RhSi (Pnma), added Mg atom, having taken the site of one Si, which it pushed off by r²SCAN -> Bader charge on Mg 1.59 e, magnetic moment on the Mg atom 0 Bohr magnetons, relaxation volume ΔV_rel 18.4 Å3, d_min(Mg-Si) 2.40 Å, d_min(Mg-Rh) 2.42 Å
rock-salt magnesium monoxide, defect pair of a hydrogen interstitial defect and a vacancy on the oxygen sublattice (Hᵢ–V_O), defect charge of +1 by r²SCAN (remark: the H fills the vacancy) -> mean QTAIM charge q(Mg) of 6 atoms 2.2 Å from the centre of the defect 1.66 e, mean QTAIM charge q(O) of 9 atoms 2.9 Å from the centre of the defect -1.67 e
an extra Mg atom in amorphous CaMgSi2O6, charge +2, mean over cells' lowest sites by r²SCAN (remark: a learned potential made the glass) -> Bader charge of Mg 1.77 e, net spin moment 0.0 Bohr magnetons
baddeleyite (zirconium(IV) oxide), defect pair of an yttrium-for-zirconium substitution and a magnesium-for-zirconium substitution (YZr–MgZr), charge -1, atom: Mg with 7 O at 2.04 to 2.30 Å, part of the defect by r²SCAN -> QTAIM atomic charge of Mg in the ground state 1.71 e
VN (P-6m2), Mg migration by the vacancy mechanism, on V's site, paired with a vacancy of V by r²SCAN (remark: a structure wasn't relaxed in its final electronic state) -> q_Bader(Mg) at the transition state 1.70 e, local magnetic moment on Mg in the transition state 0.05 Bohr magnetons, relaxation volume ΔV_rel at the transition state 3.7 Å3, d_min(Mg-N) at the TS 2.08 Å, d_min(Mg-V) at the TS 2.63 Å